Formula	Symmetry	Case	Functional	Remark	net μ$_{spin}$ per cell [Bohr magnetons]	Maximum site-projected spin moment [Bohr magnetons]
orthorhombic lanthanum gallium oxide	-	La-site Pr, 1-in-8 replacement	GGA-PBEsol	-	2	1.893
RbK2Bi	Fm-3m	Sr substituting for Rb, 1 in 8	r²SCAN	doubtful: the moment doesn't fit the electron count, so bands are partly filled on this k-mesh	0.750	0.045
In$_8$P$_3$As$_2$Sb$_3$	Cm	neutral Sb vacancy (site 3 of 3), supercell of 48 atoms	GGA-PBEsol	doubtful	0.096	0.011
Ti$_2$LaKO$_6$	Imm2	La-site Ba, 1-in-4 replacement	HISS	doubtful: the k-mesh, or the interpolation on it, may be too coarse	1	0.064
delafossite CuAlO2	R-3m	Cr substituting for Al, 1 in 16	r2SCAN+rVV10	-	3	2.553
Pb4Sn2SeTe5	P3m1	In substituting for Sn (next to 3 Se and 3 Te), 1 in 6	DFT-LDA	doubtful: the moment doesn't fit the electron count, so bands are partly filled on this k-mesh	0.615	0.093
RuLaBa$_2$O$_6$	R$\bar{3}$	Ru-site Al, 1-in-4 replacement	r²SCAN	not the ground state	7	1.448
cubic zinc dioxide	-	O-site As, 1-in-32 replacement	r²SCAN	-	1	0.116
PdNa$_2$O$_3$	C2/m	neutral Li at an interstitial site, supercell of 36 atoms	GGA-PBEsol	doubtful: the cell isn't fully relaxed	1	0.483
Sn$_2$Cd$_2$Rb$_3$Cs	Pm	neutral Rb vacancy (site 1 of 3), supercell of 32 atoms	r²SCAN	doubtful: the moment doesn't fit the electron count, so bands are partly filled on this k-mesh	0.751	0.148
FrICl2	R-3m	Se substituting for I, 1 in 8	AM05	-	0.999	0.433
ScNbO4	Pnc2	Ge substituting for Nb, 1 in 8	r²SCAN	-	1	0.255